{"formula": "Cl1 H2 I3 Lu1 Y1", "sg": "P3m1", "case": "2/2 SL", "xc": "optB88-vdW", "mean electron mass [electron masses]": 1.19}